Within r2SCAN+rVV10 with HSE06 band edges, a Se interstitial in cinnabar-type HgSe (P3221, No. 154) is found to have an ε(+1/+2) − Ev of 0.17 eV, an Ec − ε(+1/+2) of 1.25 eV, an ε(0/+1) − Ev of 0.39 eV and an Ec − ε(0/+1) of 1.03 eV.
Mo at an interstitial site in bixbyite Sc2O3 was studied in r2SCAN with HSE06 band edges (remark: further charges may be stable), where its ε(+5/+6) − Ev equals 0.94 eV, its Ec − ε(+5/+6) equals 4.75 eV, its ε(+4/+5) − Ev equals 1.32 eV, its Ec − ε(+4/+5) equals 4.38 eV, its ε(+3/+4) − Ev equals 1.64 eV and its Ec − ε(+3/+4) equals 4.06 eV.
An Au-site vacancy in rhombohedral AuYS2 (R-3m, No. 166) was studied in HSE06 hybrid DFT, where its ε(-1/0) − Ev equals 0.08 eV and its Ec − ε(-1/0) equals 2.67 eV.
An O-site vacancy in monoclinic Na2Te2O5 (C2/c, No. 15) (Wyckoff position 8f (0.25, 0.25, 0.37)) was studied in DD-RSH-CAM (remark: further charges may be stable), where its ε(0/+2) − Ev equals 2.73 eV and its Ec − ε(0/+2) equals 2.67 eV.